At the HSEsol level, the (100) surface plane of Sr-Cu-Zn compound SrCuZn3 in Cmcm (thickness t = 9.0 Å) shows an electronic density of states near the Fermi level (within about 0.2 eV) of 0.453 states/eV per atom.

At the DFT-PBEsol level, the neutral vanadium vacancy (Vac_{V}) (site 3 of 3) in vanadium aluminum carbide V5Al2C3 in R-3m (simulation box of 40 atoms) shows an electronic density of states near the Fermi level (within about 0.4 eV) of 0.465 states/eV per atom.

According to PET-MAD-S 1.6+D3(BJ) (machine-learned potential), the yttrium indium sulfide YInS3 in Cm has a volume of 25.5 Å³ per atom.

At the DFT-PBEsol level, a Pb-on-Sb substitution (Pb_{Sb}) in gold silver indium antimonide Au7AgIn2Sb2 in I4/mmm (1 in every 4 substituted) shows a substitution energy of 0.09 eV.